Simulation summary

formula & space group & theory & result \\
\hline
CaAu2Sn2 & C2/m & PET-MAD-S 1.6 (machine-learned potential) & bulk modulus 69 GPa \\
Zn2VSe4 & I-4 & WC & net magnetic moment 0.14 μB per atom \\